Computed values

Cu3K2Si4O8Te2 (space group No. 164); r2SCAN; net magnetic moment μ 0.00 Bohr magnetons per atom